Calculated properties

Si(110):H (1 H per top Si), etch step (*Si)(*SiH)2Si(OCH3) + HF(g) → (*Si)(*SiH)SiF(OCH3) + *SiH2 (HF breaking the Si-Si chain bond), 1.25 nm² cell by transition-state theory on RPBE//r²SCAN+rVV10 (remark: r2SCAN+rVV10 missed its lab check on barriers) → log10 of the rate of crossing the barrier in s⁻¹ (from the gas at 1 Torr, per free site, 25 °C) -26.6, log10 of the rate of crossing the barrier in s⁻¹ (from the gas at 1 Torr, per free site, 250 °C) -14.0, log10 of the rate of crossing the barrier in s⁻¹ (from the gas at 1 Torr, per free site, 600 °C) -7.2
F-43m CdTe host with copper incorporated at 3.12% of the cadmium lattice positions (4.5×10²⁰ cm⁻³), periodic array of neutral dopants, at the undoped r2SCAN+rVV10 lattice, no spin-orbit coupling by LAK on r²SCAN geometries (remark: the same calculation in HSE06 missed its lab check; the mass is rough, as the band is strongly mixed) → optical effective mass of the holes 0.691 m_e, unscreened plasma energy 0.949 eV
Ti<sub>5</sub>Si<sub>3</sub> (titanium silicide) (space group P6<sub>3</sub>/mcm), vacancy–carbon defect pair (Vac<sub>Ti</sub>–C<sub>i</sub>), vacancy on the 6g Ti site by PBEsol + defect scattering theory (remark: not checked against measurements; only the initial slope, as a whole at.% may add far less; probably only metastable against splitting into two defects) → residual resistivity in the dilute limit (averaged over directions) 97.5 μΩ cm per at.%
reaction Ir(hfac)(CO)2(g) + 4 H2O(g) → Ir(s) + CF3CHO(g) + 2 CO2(g) + 3 CO(g) + 5/2 H2(g) + 3 HF(g), hfac: hexafluoroacetylacetonate by rev-vdW-DF2 (remark: this method missed its lab check, putting depositions too far uphill) → electronic reaction energy 2.85 eV, reaction free energy with each gas at 1 bar (200 °C) -2.41 eV, reaction free energy with each gas at 1 bar (300 °C) -3.34 eV, reaction free energy with each gas at 1 bar (400 °C) -4.27 eV
hawleyite (CdS), iridium substituting for cadmium by G₀W₀@r²SCAN + r²SCAN relaxation energies (remark: spin-orbit coupling matters here, and is left out; less sure for a partly filled d or f shell; a charge may not be stable; an unsure finite-size correction; not converged with the cell's size; not checked against measurements) → transition level above valence band (+3/+2) 0.23 eV
OH adsorbed on the clean NiO(100) surface, coverage 0.73 per nm², intact by rev-vdW-DF2//r²SCAN+rVV10 (remark: not checked against measurements; the gap nearly closes, so it's sensitive to the cell and method; no Hubbard U) → adsorption energy (negative if bound) -2.49 eV
diffusion of the pair of substitutional Cl and a vacancy on Si sites along the (114)[1-10] symmetric tilt grain boundary in C11b WSi2 by r2SCAN (remark: not checked against measurements) → segregation energy from the same defect in bulk WSi2 (negative if bound) -2.94 eV
V_O–N complex near the a-HfO<sub>2</sub>/a-In<sub>3</sub>GaZn<sub>2</sub>O<sub>8</sub> interface, 0.0 Å into the amorphous HfO2 from interface 2 by TASK (remark: one site in one model; shallow levels aren't counted; a nearby site is lower; a lower state of another sort isn't counted; includes a wider rearrangement of the stack; a more oxidized form may be more stable) → stable charge with the Fermi level at the VBM of amorphous In3GaZn2O8 5 e
C (space group Fd-3m), Re on C's site, charge 0, spin 1/2, about D2d symmetry, nucleus: Re with 12 C at 1.85 to 2.60 Å, part of the defect and with the most spin by r²SCAN on HSE06 geometries → net spin on the atom (in its Voronoi cell) 0.704 electrons
monoclinic Ga<sub>2</sub>O<sub>3</sub>, magnesium–germanium defect pair (Mg<sub>Ga</sub>–Ge<sub>Ga</sub>), charge +1, spin 1/2, on the Ga site with 4 O at a mean 1.84 Å and the Ga site with 6 O at a mean 2.00 Å, about C1 symmetry, nucleus: O with 3 Ga at 1.91 to 2.04 Å, 2.34 Å from the atom with the most spin by DD-PBE0 on HSE06 geometries → isotropic ¹⁷O hyperfine coupling a -72.4 MHz, axial ¹⁷O hyperfine coupling b (A∥ = a + 2b) -62.1 MHz, quadrupole coupling eQVzz/h of ¹⁷O -2.30 MHz, net spin on the atom (in its Voronoi cell) 0.377 electrons
hydroxylated anatase TiO<sub>2</sub>(001) surface (4.7 terminal OH/nm²), surface Ti atom (bonded to 6 O; 1.5 Å below the adsorbate-free surface's top heavy atom; Ti-O 1.83 to 2.18 Å) beside intact adsorbed ZrCl4, coverage 0.78 per nm² by PBEsol ΔSCF on r²SCAN+rVV10 geometries (remark: its lab check passed, but had no case like this; the real surface's full reconstruction is left out; its calibration, in a metal, may not carry over; less sure, as electrons probably drifted into a level that the hole pulls down; less sure for a transition metal in a compound) → core-level Ti 2p3/2 binding energy (from the vacuum level of the adsorbate-free surface, calibrated to one measured line) 463.01 eV
GaP (gallium phosphide) (space group F-43m), recoiling P atom, bonded to 4 Ga, 144-atom cell at 0 K, kicked along [0.32 -0.48 1], 26° from pointing at a bonded neighbour, on a line that passes 1.0 Å from the Ga atom 2.1 Å ahead, one trajectory after a recoil of 39.1 eV by RPBE on r²SCAN geometries (remark: not checked against measurements; may be off, as a trajectory didn't conserve energy well) → potential energy over the perfect crystal's (at the trajectory's highest frame) 25.19 eV
Ni (space group Fm-3m), bromine diffusing interstitially, ferromagnetic by r²SCAN on rescaled RPBE geometries (remark: not checked against measurements; the small cell strains the interstitial, raising its energy; the small cell strains the saddle, raising its energy; this functional tends to overestimate metals' moments) → migration barrier for diffusion in three dimensions (without zero-point energy) 0.45 eV, migration barrier for diffusion in three dimensions (with zero-point energy from RPBE) 0.45 eV
Si<sub>0.5</sub>Ge<sub>0.5</sub>(100)-p(2×2) buckled dimers + 4.9 HF/nm² (adsorbed on the bare surface), removal of one surface atom as SiF4(g), 1.23 nm² cell by rev-vdW-DF2//r²SCAN+rVV10 (remark: not checked against measurements; a rebuilt layer, which a real surface needn't reach; an upper bound; one random arrangement of the alloy) → removal energy (at the easiest site found, with any ligands taken from the surface) 1.56 eV
(10-14) facet of FeCl<sub>2</sub>, reaction Fe(hfac)* + Cl* → Fe vacancy + FeCl(hfac)(g) at a top Fe atom (originally bonded to 5 Cl), 1.50 nm² cell by HSE06-D3(BJ)//r²SCAN+rVV10 (remark: not checked against measurements; includes a rearrangement of the surface; the vacancy's form may be peculiar to r2SCAN+rVV10) → desorption energy of the etch product 2.83 eV
clean TiN(100) surface, one impact of a neutral 25 eV F atom, incident along the normal, on a line that passes 1.08 Å from N at the top and 1.12 Å from Ti 0.2 Å below the top, slab at 0 K, depths below the host's highest atom, negative above it by r²SCAN molecular dynamics (remark: one trajectory, not a mean) → depth of the projectile (at 29.6 fs) 0.07 Å, depth of the projectile (at 47.2 fs) 0.15 Å, depth of the projectile (at 118.1 fs) -2.09 Å, depth of the projectile (at 197.5 fs) -3.44 Å, depth of the projectile (at 291.1 fs) -2.11 Å, depth of the projectile (at 399.5 fs) -2.02 Å
a single F adatom on monolayer 1T-ZrS2 by r²SCAN+rVV10 (remark: not checked against measurements; may depend on the cell and k-mesh) → adsorption energy from the free atom (negative if bound) -2.520 eV
theta-Al<sub>2</sub>O<sub>3</sub>, nitrogen–gallium defect pair (N<sub>O</sub>–Ga<sub>Al</sub>), charge 0, spin 1/2, on the Al site with 4 O at a mean 1.77 Å and the O site with 3 Al at a mean 1.79 Å, about C1 symmetry, nucleus: O with 3 Al at 1.75 to 1.88 Å, 2.72 Å from the atom with the most spin by DD-PBE0 on HSE06 geometries → isotropic ¹⁷O hyperfine coupling a -2.60 MHz, axial ¹⁷O hyperfine coupling b (A∥ = a + 2b) -2.58 MHz, quadrupole coupling eQVzz/h of ¹⁷O 3.00 MHz, net spin on the atom (in its Voronoi cell) 0.012 electrons
amorphous In-Ga-Zn oxide (In:Ga:Zn = 2:3:1), Ga atom (bonded to 4 O at 1.83 to 1.87 Å), defect-free, quenched sample 6 by r²SCAN with semicore states (remark: such values missed their lab check; a learned potential made the glass) → quadrupole coupling C_Q of ⁷¹Ga 8.0 MHz
ZrO<sub>2</sub> with the monoclinic P21/c structure, N incorporated on 3.12% of anion sites, O-site vacancies (1.56%) providing charge compensation, clamped to the polar phase's (001) plane at 0% biaxial strain, in its own lowest orientation, Zr32O61N2 cell by LDA (remark: not checked against measurements) → energy relative to the polar Pca21 film -39.1 meV per formula unit
bare Ge(100)-p(2×2) surface with asymmetric dimers, one impact of a neutral 50 eV Ar atom, incident along the normal, on a line that passes 0.78 Å from Ge 3.0 Å below the top and 1.28 Å from Ge 4.4 Å below the top, slab at 0 K, depths below the host's highest atom, negative above it by r²SCAN molecular dynamics (remark: one trajectory, not a mean) → distance from the projectile to its nearest atom (at 26.7 fs) 1.60 Å, distance from the projectile to its nearest atom (at 30 fs) 1.44 Å, distance from the projectile to its nearest atom (at 89.8 fs) 2.28 Å, distance from the projectile to its nearest atom (at 218.1 fs) 2.60 Å, distance from the projectile to its nearest atom (at 419.1 fs) 3.33 Å, distance from the projectile to its nearest atom (at 608.1 fs) 4.29 Å
hydroxylated rutile SnO2(110), with 4.7 terminal OH and 4.7 bridging OH per nm², reaction OH* + N2H4 → NHNH2* + H2O (surface group's replacement), 1.29 nm² cell by r²SCAN+rVV10 (remark: other bonds change too; sensitive to the slab's thickness) → zero-point correction to the reaction energy (from the separated reactants to the separated products) 0.02 eV
wurtzite AlN (space group P63mc), C on N's site next to Y on Al's site, charge 0, spin 1/2, about C3v symmetry, nucleus: Y with 4 N at 2.16 to 2.98 Å and 1 C at 2.22 Å, part of the defect, 2.22 Å from the atom with the most spin by DD-PBE0 on HSE06 geometries → net spin on the atom (in its Voronoi cell) 0.105 electrons
hydroxylated m-ZrO<sub>2</sub>(-111) with 4.5 bridging OH groups per nm², reaction O-H* + ZrCp(NMe2)3 → O-Zr(NMe2)3* + CpH (first ligand exchange), 1.33 nm² cell by ωB97M-V//r²SCAN+rVV10 (remark: r2SCAN+rVV10 missed its lab check on barriers; a higher saddle may lie on the way; the saddle covers only a later part of the step; the saddle covers only part of the step) → reverse barrier (from the adsorbed products) 0.97 eV